Simulation summary

DFT-r2SCAN predicts that RhPtAgAl3 [P4mm] has a cell volume per atom of 14.6 Å³/atom.